1. VNO [#14]: PBEsol minimum optical phonon frequency ω<sub>min</sub> at the Γ point (imaginary modes negative) 191.5 1/cm